Relaxed structures from a DFT study of W on Mo's site in a stack of monoclinic HfO2(010) between Mo(110) electrodes with 5.6 more O per nm²

They can include metastable forms and reference structures, such as a clean host or a free molecule. Learned potentials proposed many of the starting structures, and made any amorphous part.

A periodic cell (Hf56Mo74O124W), relaxed in r2SCAN:
255
Lattice="10.59 0 0 -1.6816 10.0883 0 -0.1836 -0.7258 30.254" pbc="T T T"
Mo 4.974 2.489 0.046
Mo 7.86 5.647 0.004
Mo 7.561 0.497 0.1
Mo 7.632 3.092 0.087
Mo -0.211 3.839 0.12
Mo -0.066 6.463 0.068
Mo 8.115 8.351 0.059
Mo 0.19 9.117 0.111
Mo 6.174 1.391 2.144
Mo 3.748 3.442 2.134
Mo 3.99 6.127 2.12
Mo 4.221 8.793 2.112
Mo 6.984 9.498 2.148
Mo 0.767 0.049 2.156
Mo 3.477 0.727 2.164
Mo 8.956 2.098 2.236
Mo 1.02 2.721 2.172
Mo 6.445 4.112 2.238
Mo 9.13 4.782 2.241
Mo 1.292 5.452 2.217
Mo 6.66 6.789 2.21
Mo -1.184 7.425 2.221
Mo 1.524 8.106 2.204
Mo 7.412 0.415 4.381
Mo 10.109 1.077 4.394
Mo 2.251 1.757 4.377
Mo 4.946 2.426 4.366
Mo 7.661 3.107 4.384
Mo -0.202 3.775 4.429
Mo 2.513 4.465 4.381
Mo 5.19 5.114 4.4
Mo 7.924 5.788 4.431
Mo 0.045 6.451 4.431
Mo 2.772 7.147 4.397
Mo 5.476 7.804 4.386
Mo 8.192 8.482 4.426
Mo 0.301 9.142 4.41
Mo 3.027 9.819 4.36
Mo 6.205 1.395 6.514
Mo 1.062 2.777 6.54
Mo 0.772 0.047 6.645
Mo 3.499 0.757 6.58
Mo 8.916 2.074 6.606
Mo 3.729 3.45 6.64
Mo 6.406 4.1 6.561
Mo 9.169 4.784 6.625
Mo 6.676 6.787 6.62
Mo 1.528 8.141 6.608
Mo 4.249 8.822 6.609
Mo 6.957 9.456 6.623
Mo 1.273 5.468 6.664
Mo 3.97 6.141 6.656
Mo -1.196 7.439 6.687
Mo 3.048 9.851 8.634
Mo 10.203 1.306 8.675
Mo 5.03 2.379 8.716
Mo 7.585 2.958 8.694
Mo 7.863 5.639 8.737
W 0.283 9.203 8.734
Mo 7.404 0.402 8.837
Mo 2.246 1.746 8.783
Mo 2.419 4.322 8.815
Mo 5.279 5.116 8.834
Mo -0.205 3.907 8.86
Mo 0.081 6.546 8.941
Mo 2.691 7.249 8.896
Mo 5.453 7.79 8.851
Mo 8.003 8.448 8.901
O 9.324 0.098 9.985
O 3.555 5.459 10.061
O 9.42 5.433 10.217
O -0.886 8.168 10.196
O -0.25 2.536 10.546
O 2.389 2.908 10.545
O 4.076 7.907 10.546
O 2.138 0.241 10.607
O 6.516 5.268 10.616
O 6.815 7.865 10.585
O 5 2.782 10.694
O 7.756 2.948 10.693
O 1.371 7.097 10.669
O 7.015 0.368 10.939
Hf 8.797 1.418 11.541
Hf 3.648 1.479 11.502
Hf 8.037 6.414 11.54
Hf 2.934 6.441 11.749
Hf 0.306 8.668 11.909
Hf 0.966 3.431 11.972
Hf 6.326 3.626 11.991
Hf 5.474 8.741 11.981
O 2.069 9.712 12.489
O 2.613 4.679 12.637
O 8.88 -0.305 12.694
O 7.959 4.797 12.755
O -1.176 7.358 12.867
O -0.411 2.241 13.059
O 2.252 2.189 13.05
O 4.888 2.287 13.12
O 6.761 7.302 13.124
O 4.124 7.384 13.102
O 7.548 2.289 13.159
O 1.495 7.352 13.181
O 0.066 4.748 13.317
O 5.296 4.82 13.352
O -0.644 9.754 13.402
O 6.294 -0.306 13.567
Hf 3.674 3.69 14.127
Hf 8.974 3.685 14.125
Hf 8.172 8.704 14.077
Hf 2.867 8.773 14.171
Hf 0.159 6.433 14.539
Hf 0.976 1.36 14.58
Hf 6.267 1.435 14.602
Hf 5.466 6.471 14.582
O 9.853 0.335 15.23
O 4.492 0.403 15.236
O 3.708 5.419 15.234
O 9.032 5.403 15.239
O 2.396 2.792 15.579
O 7.71 2.818 15.634
O -1.041 7.832 15.633
O 6.894 7.862 15.616
O -0.235 2.8 15.676
O 5.039 2.845 15.716
O 1.593 7.863 15.652
O 4.236 7.854 15.707
O 1.076 5.396 16.012
O 6.374 5.398 16.041
O 1.883 0.364 16.088
O 7.174 0.391 16.116
Hf 3.622 1.44 16.749
Hf 8.937 1.415 16.719
Hf 2.807 6.469 16.726
Hf 8.105 6.468 16.71
Hf 1.047 3.675 17.145
Hf 6.354 3.677 17.169
Hf 0.224 8.702 17.151
Hf 5.522 8.725 17.166
O 3.643 -0.316 17.825
O 8.95 -0.319 17.819
O 2.793 4.719 17.808
O 8.093 4.734 17.819
O -0.371 2.287 18.195
O 4.922 2.285 18.217
O -1.205 7.339 18.176
O 4.084 7.334 18.211
O 2.267 2.295 18.272
O 7.575 2.29 18.282
O 1.441 7.323 18.285
O 6.738 7.327 18.275
O 0.151 4.732 18.638
O 1.01 -0.328 18.67
O 6.3 -0.33 18.682
O 5.442 4.734 18.657
Hf 3.702 3.694 19.317
Hf 8.999 3.684 19.306
Hf 2.863 8.726 19.317
Hf 8.166 8.724 19.311
Hf 0.993 1.411 19.747
Hf 5.444 6.476 19.748
Hf 6.294 1.419 19.753
Hf 0.158 6.459 19.754
O 4.549 0.37 20.422
O 9.843 0.374 20.408
O 3.699 5.427 20.408
O 8.997 5.428 20.395
O 2.427 2.806 20.792
O 7.718 2.818 20.781
O 1.582 7.864 20.794
O 6.873 7.871 20.785
O -0.224 2.815 20.86
O 5.069 2.814 20.866
O -1.062 7.855 20.866
O 4.227 7.853 20.895
O 1.065 5.414 21.242
O 6.351 5.428 21.238
O 1.9 0.378 21.261
O 7.2 0.378 21.256
Hf 3.644 1.419 21.907
Hf 8.942 1.435 21.902
Hf 2.799 6.478 21.921
Hf 8.09 6.483 21.895
Hf 1.068 3.66 22.334
Hf 6.354 3.689 22.321
Hf 0.227 8.721 22.342
Hf 5.506 8.729 22.351
O 3.639 -0.303 23.042
O 8.938 -0.296 23.021
O 2.805 4.73 22.996
O 8.098 4.741 22.967
O -0.351 2.276 23.378
O 4.924 2.288 23.373
O 7.577 2.298 23.421
O 1.434 7.334 23.432
O 4.069 7.349 23.432
O 6.724 7.337 23.437
O -1.212 7.354 23.383
O 2.286 2.288 23.48
O 6.264 -0.302 23.827
O 0.163 4.73 23.808
O 5.446 4.73 23.828
O 1.031 -0.309 23.861
Hf 3.701 3.682 24.482
Hf 9.003 3.7 24.455
Hf 2.873 8.767 24.535
Hf 8.187 8.756 24.474
Hf 6.273 1.452 24.91
Hf 0.167 6.441 24.907
Hf 5.457 6.454 24.935
Hf 1.033 1.402 24.992
O 3.731 5.367 25.632
O 9.009 5.431 25.569
O 9.955 0.323 25.692
O 4.611 0.367 25.734
O 7.683 2.878 25.889
O 1.6 7.807 25.919
O 6.933 7.874 25.911
O -0.266 2.817 25.988
O 5.08 2.83 26.01
O 2.381 2.881 25.994
O -1.018 7.858 26.086
O 4.255 7.78 26.183
O 7.298 0.343 26.264
O 1.032 5.413 26.435
O 6.401 5.481 26.417
O 2.091 0.368 26.475
Hf 8.88 1.522 27.038
Hf 2.787 6.371 27.124
Hf 8.161 6.509 27.122
Hf 3.684 1.674 27.152
Hf 0.304 8.657 27.431
Hf 5.685 8.764 27.374
Hf 6.419 3.746 27.513
Hf 0.874 3.62 27.584
O 8.083 4.838 28.226
O 7.391 2.191 28.321
O 8.704 -0.088 28.389
O 1.976 7.806 28.446
O -0.458 2.234 28.494
O 2.168 2.351 28.517
O 4.724 3.065 28.502
O 2.145 4.947 28.537
O 6.804 7.388 28.485
O -0.886 7.211 28.647
O 3.943 0.485 28.838
O 4.216 6.072 28.828
O 1.102 -0.269 28.926
O 4.497 8.798 29.031
Mo 9.924 0.388 30.073
Mo 2.121 1.011 30.205
Mo 2.183 3.669 30.234
Mo 5.015 4.466 30.168
Mo 2.482 6.35 30.167
Mo 5.391 7.076 30.175
Mo 2.665 9.003 30.187

A periodic cell (Hf56Mo74O124W), relaxed in r2SCAN:
255
Lattice="10.59 0 0 -1.6816 10.0883 0 -0.1836 -0.7258 30.254" pbc="T T T"
Mo 5.001 2.484 0.042
Mo 7.893 5.634 0
Mo 8.149 8.334 0.043
Mo 7.586 0.485 0.099
Mo 7.66 3.081 0.085
Mo -0.183 3.83 0.11
Mo -0.042 6.446 0.07
Mo 0.237 9.106 0.107
Mo 0.794 0.028 2.145
Mo 6.207 1.379 2.142
Mo 3.789 3.432 2.126
Mo 4.026 6.115 2.12
Mo 4.253 8.777 2.106
Mo 7.015 9.488 2.142
Mo 3.513 0.715 2.155
Mo 8.989 2.084 2.229
Mo 1.056 2.705 2.163
Mo 6.481 4.1 2.237
Mo 9.171 4.763 2.242
Mo 1.33 5.434 2.209
Mo 6.697 6.774 2.196
Mo -1.149 7.406 2.216
Mo 1.558 8.092 2.203
Mo 2.294 1.733 4.346
Mo 7.446 0.392 4.36
Mo 10.15 1.059 4.396
Mo 4.98 2.405 4.359
Mo 7.701 3.089 4.383
Mo -0.157 3.756 4.424
Mo 2.543 4.445 4.384
Mo 5.242 5.103 4.396
Mo 7.964 5.765 4.436
Mo 0.082 6.435 4.434
Mo 2.81 7.127 4.393
Mo 5.522 7.791 4.384
Mo 8.224 8.451 4.418
Mo 0.35 9.126 4.387
Mo 3.07 9.804 4.355
Mo 6.267 1.379 6.522
Mo 6.458 4.074 6.544
Mo 0.832 0.03 6.585
Mo 3.541 0.733 6.562
Mo 8.942 2.023 6.578
Mo 1.096 2.767 6.575
Mo 3.792 3.422 6.598
Mo 9.21 4.758 6.642
Mo 4.019 6.111 6.649
Mo -1.156 7.415 6.646
Mo 1.573 8.112 6.588
Mo 4.299 8.805 6.59
Mo 1.344 5.466 6.681
Mo 6.731 6.756 6.665
Mo 7.02 9.42 6.65
Mo 3.085 9.838 8.596
Mo 10.241 1.182 8.662
Mo 5.072 2.409 8.69
Mo 7.681 3.028 8.708
Mo -0.121 3.699 8.693
W 0.249 9.118 8.69
Mo 7.391 0.418 8.85
Mo 2.333 1.697 8.759
Mo 2.557 4.275 8.844
Mo 5.276 5.078 8.846
Mo 7.912 5.646 8.762
Mo 5.428 7.823 8.838
Mo 2.788 7.277 8.873
Mo 8.151 8.538 8.862
Mo 0.068 6.563 8.955
O 9.302 0.054 10.004
O 0.887 4.814 10.145
O 3.603 5.491 10.097
O 9.201 6.123 10.334
O -0.203 2.396 10.512
O 2.437 2.822 10.543
O 6.803 7.851 10.52
O 2.152 0.11 10.563
O 1.354 7.359 10.62
O 4.064 7.948 10.562
O 5.045 2.673 10.707
O 7.804 3.002 10.724
O 6.448 5.249 10.65
O 6.999 0.414 10.932
Hf 8.811 1.431 11.538
Hf 3.632 1.467 11.52
Hf 7.825 6.424 11.709
Hf 2.854 6.494 11.722
Hf 0.933 3.525 11.867
Hf 6.297 3.583 12.007
Hf 0.294 8.697 11.96
Hf 5.431 8.785 11.969
O 2.588 4.723 12.614
O 1.986 9.732 12.573
O 8.854 -0.29 12.686
O 7.873 4.782 12.847
O -1.254 7.43 12.864
O 2.232 2.243 13.037
O -0.435 2.295 13.037
O 4.855 2.284 13.135
O 4.058 7.384 13.091
O 7.529 2.265 13.169
O 1.437 7.353 13.187
O 6.655 7.386 13.174
O 0.021 4.775 13.311
O 0.995 -0.279 13.408
O 5.262 4.816 13.357
O 6.246 -0.298 13.552
Hf 3.625 3.706 14.098
Hf 8.956 3.673 14.141
Hf 8.14 8.76 14.106
Hf 2.84 8.764 14.2
Hf 0.962 1.421 14.557
Hf 6.242 1.438 14.617
Hf 0.116 6.427 14.552
Hf 5.406 6.461 14.602
O 9.829 0.381 15.232
O 3.66 5.427 15.235
O 4.489 0.394 15.266
O 9.004 5.411 15.254
O 2.373 2.816 15.581
O 7.683 2.823 15.647
O -1.072 7.853 15.635
O 6.869 7.872 15.637
O -0.258 2.826 15.684
O 5.014 2.85 15.719
O 1.564 7.87 15.661
O 4.206 7.858 15.715
O 1.045 5.408 16.023
O 1.861 0.386 16.072
O 7.163 0.388 16.111
O 6.339 5.41 16.051
Hf 8.915 1.43 16.732
Hf 3.598 1.456 16.745
Hf 2.774 6.477 16.741
Hf 8.079 6.481 16.717
Hf 0.198 8.727 17.145
Hf 1.025 3.684 17.153
Hf 6.327 3.683 17.172
Hf 5.505 8.73 17.172
O 3.614 -0.299 17.832
O 8.929 -0.308 17.827
O 2.769 4.731 17.818
O 8.066 4.743 17.826
O -0.39 2.299 18.2
O 4.901 2.294 18.221
O 4.063 7.342 18.216
O -1.225 7.352 18.177
O 2.247 2.307 18.275
O 7.554 2.298 18.287
O 1.417 7.339 18.286
O 6.718 7.337 18.286
O 0.13 4.744 18.641
O 0.986 -0.312 18.668
O 6.279 -0.319 18.681
O 5.421 4.744 18.66
Hf 3.687 3.701 19.321
Hf 8.98 3.698 19.308
Hf 2.843 8.739 19.315
Hf 8.15 8.732 19.315
Hf 0.979 1.421 19.752
Hf 6.279 1.426 19.758
Hf 0.143 6.47 19.755
Hf 5.429 6.482 19.755
O 4.537 0.378 20.426
O 9.833 0.382 20.412
O 3.686 5.434 20.413
O 8.984 5.439 20.397
O 2.416 2.813 20.795
O 7.707 2.826 20.784
O 1.571 7.872 20.795
O 6.862 7.879 20.791
O -0.236 2.826 20.861
O 5.057 2.823 20.869
O -1.074 7.866 20.867
O 4.214 7.861 20.897
O 1.055 5.422 21.242
O 6.341 5.436 21.241
O 1.892 0.385 21.26
O 7.191 0.385 21.255
Hf 3.635 1.427 21.91
Hf 8.933 1.443 21.904
Hf 2.789 6.486 21.923
Hf 8.08 6.49 21.899
Hf 1.061 3.668 22.332
Hf 6.348 3.694 22.322
Hf 0.221 8.727 22.34
Hf 5.5 8.734 22.35
O 3.633 -0.296 23.043
O 8.932 -0.29 23.022
O 2.8 4.736 22.997
O 8.093 4.746 22.967
O -0.354 2.281 23.374
O 4.922 2.293 23.374
O 7.573 2.304 23.421
O 1.429 7.341 23.431
O 6.719 7.344 23.438
O -1.215 7.359 23.383
O 4.066 7.354 23.432
O 2.283 2.294 23.48
O 6.261 -0.295 23.826
O 0.161 4.737 23.806
O 5.444 4.735 23.828
O 1.028 -0.304 23.86
Hf 3.7 3.688 24.481
Hf 9.003 3.704 24.452
Hf 2.873 8.774 24.532
Hf 8.185 8.763 24.472
Hf 6.276 1.456 24.912
Hf 0.168 6.446 24.906
Hf 5.458 6.458 24.937
Hf 1.036 1.405 24.991
O 3.734 5.372 25.63
O 9.01 5.435 25.564
O 9.96 0.325 25.692
O 4.616 0.37 25.734
O 7.688 2.88 25.889
O 1.606 7.811 25.917
O 6.939 7.873 25.909
O -0.259 2.823 25.978
O 5.085 2.834 26.011
O 2.385 2.884 25.995
O -1.015 7.86 26.087
O 4.262 7.784 26.183
O 7.305 0.346 26.261
O 1.034 5.421 26.435
O 6.405 5.482 26.418
O 2.096 0.369 26.473
Hf 8.891 1.526 27.037
Hf 2.796 6.376 27.122
Hf 8.169 6.506 27.121
Hf 3.695 1.673 27.154
Hf 0.311 8.659 27.424
Hf 5.699 8.768 27.37
Hf 6.431 3.745 27.512
Hf 0.891 3.621 27.572
O 8.098 4.832 28.217
O 7.402 2.186 28.318
O 8.726 -0.089 28.384
O 1.98 7.805 28.445
O -0.44 2.246 28.477
O 2.183 2.345 28.514
O 4.74 3.06 28.504
O 2.171 4.941 28.525
O 6.82 7.389 28.482
O -0.872 7.211 28.655
O 3.972 0.479 28.829
O 4.239 6.068 28.822
O 1.126 -0.273 28.931
O 4.517 8.788 29.027
Mo 9.946 0.371 30.077
Mo 2.137 1.013 30.207
Mo 2.201 3.666 30.226
Mo 5.039 4.464 30.166
Mo 2.517 6.341 30.163
Mo 5.419 7.068 30.168
Mo 2.691 8.995 30.181
